1. Zr2PtGe (space group P21/m), (010) surface, thickness t = 3.9 Å: DFT (r2SCAN) computed E_g 0.00 eV
2. ScAu3O6 (space group P-1), phosphorus dopant on an oxygen site (P_O) (site 2 of 3), with 5.56% phosphorus: hybrid DFT (HSE06) computed largest gap near E_F 1.495 eV, computed electronic gap between occupied and empty levels 1.495 eV, net spin magnetic moment per cell 1 Bohr magnetons, largest atomic spin magnetic moment 0.418 Bohr magnetons
3. Ti3IrRhIn3 (space group P-6), neutral rhodium antisite on the indium site (Rh_In), 24-atom supercell, referenced to the pure elements: DFT-LDA (remark: doubtful: it includes the strain energy of another functional's geometry) E_form 0.08 eV
4. PdAuBi6 (space group R-3): DFT (PBEsol) (remark: without LO-TO splitting) ω_max(Γ) 153 cm-1
5. MgCd2Cl6 (space group C2/m), ultrathin sheet, 1 layer thick: DFT-LDA effective mass of electrons 1.60 m0
6. iridium(III) sulfide (space group Pbcn), (010) surface, thickness t = 6.0 Å: hybrid DFT (HSE06) (remark: doubtful: it includes the strain energy of another functional's geometry) E_surf 1.48 J m-2
7. ZrNiCuAl (space group P-3m1): BEEF-vdW electronic density of states near the Fermi level (within about 0.4 eV) 0.573 states/eV per atom
8. Fe3Ni2 (space group Pmna), (100) surface, thickness t = 8.0 Å: r2SCAN+rVV10 computed E_g 0.00 eV